With ωB97X-D3(BJ), we obtain for gaseous Sb(NEtMe)2(OH) (name: bis(ethylmethylamido)(hydroxo)antimony) a center-to-ligand d_min(Sb–N) of 1.992 Å, a longest center-to-ligand Sb–N distance of 2.027 Å, a Sb–O distance of 1.964 Å, a N-Sb-N bond angle of 93 degrees, a smallest angle subtended at antimony by its nitrogen and oxygen neighbours of 92 degrees and a max. bond angle N-Sb-O of 103 degrees.